## Ca2Au4ZnGaIn2 (C222, #21)
PBEsol+SOC results
electronic DOS in a window of about ±0.2 eV centered on the Fermi energy: 0.468 states/eV per atom

## Mn2CoGa (F-43m, #216), under biaxial strain of +3.6% in the (001) plane
PBEsol+SOC results
electronic DOS in a window of about ±0.2 eV centered on the Fermi energy: 0.983 states/eV per atom
max. atomic spin moment m_s: 3.109 μ_B
largest single-atom μ_orb (magnitude): 0.058 μ_B

## Ru2NiAl3 (P4/mmm, #123)
r2SCAN+rVV10 results
electronic DOS in a window of about ±0.2 eV centered on the Fermi energy: 0.529 states/eV per atom

## La3GaO (Pm-3m, #221)
WC results
electronic DOS in a window of about ±0.2 eV centered on the Fermi energy: 0.629 states/eV per atom

## AuSn2 (R-3m, #166)
rVV10 results
electronic DOS in a window of about ±0.2 eV centered on the Fermi energy: 0.508 states/eV per atom
average Fermi velocity: 9.383 10⁵ m/s

## W2CuPd3 (Pmm2, #25)
MGGAC results
electronic DOS in a window of about ±0.2 eV centered on the Fermi energy: 0.539 states/eV per atom

## TiMo2SiC4 (P3m1, #156)
r2SCAN+SOC results
electronic DOS in a window of about ±0.2 eV centered on the Fermi energy: 0.225 states/eV per atom

## Ga3Al2N4As (R3m)
DFT (PBEsol) results
remark: doubtful
electronic DOS in a window of about ±0.2 eV centered on the Fermi energy: 0.138 states/eV per atom